{"formula": "CoIrNi6Ge4Si4", "sg": "Pm", "xc": "LDA", "remark": "doubtful: it includes the strain energy of another functional's geometry", "ΔE_mix vs. Pm CoNi3Ge2Si2 and Pm IrNi3Ge2Si2 [meV per atom]": 0.629}